DFT results

Crystal; Symmetry; System; Functional; Volume per atom [Å3/atom]
MgSc4Al5; P4/mmm; +1.5% biaxial strain in the (001) plane; DFT (r2SCAN); 19.3